Task: estimate the r²SCAN+rVV10 result for Er15Ga2Si14 (space group Pmma).
Answer: bulk modulus 100 GPa